First-principles data

With r2SCAN+rVV10, we obtain for the reaction Sr-O + NH3 → Sr-NH2 + H-O of one molecule with one Sr-O bond in vitreous SrTiO$_3$ (at one 2.61 Å bond picked for a low product, with the attacked Sr bonded to 8 O, and the leaving O to 1 Ti and 3 Sr at angles of 87°, 104° and 159° to the bond, in the product) (remark: a learned potential made the glass; other bonds change too; the attacked bond doesn't fully break) a net atomic charge on the attacked Sr (Bader) of 1.62 e, a Bader charge of the leaving oxygen of -1.36 e, a Bader charge q of the N from the incoming molecule of -1.43 e and a Bader charge on the transferred H atom of 0.56 e.